DFT results

crystal	symmetry	method	B_0 [GPa]	experimental value
N8 Sc3 Ti5	R-3m	PBEsol	267	-
Ca2 N2 Nb1	P-3m1	r2SCAN+rVV10	92	-
Ga1 Ge7 Zr4	I-4m2	r2SCAN	118	-
SrCu4Sn2	I4/mcm	r2SCAN	84	-
Cu1 Ga1 Mn1	P6_3/mmc	r2SCAN+rVV10	119	-
Cu3Ga3SnSe8	P-4	r2SCAN	52	-
As4 Cd1 Ge2 Mg1	I-4	r2SCAN	60	-
zinc-blende InAs	-	r2SCAN+rVV10	60	bulk modulus = 58.1 GPa (zincblende)